Simulation summary

WSSe in R3m, sheet, 1-layer / MS2 (remark: doubtful) / ionisation energy: 5.9 eV